DFT results

We ran DFT (r2SCAN) on Y2O2ClI in P4mm (remark: without LO-TO splitting) and found that its highest Γ-point phonon frequency is 534 cm⁻¹.

When SrNiCuZn in R3m is calculated with hybrid DFT (HSE06), the atomic volume is 20.4 Å^3/atom.